Q: What does rev-vdW-DF2 give for Hg$_2$SO$_4$ (P2/c, #13)?
A: The direction-averaged hole mass m$_h$ (harmonic mean) is 0.498 m0.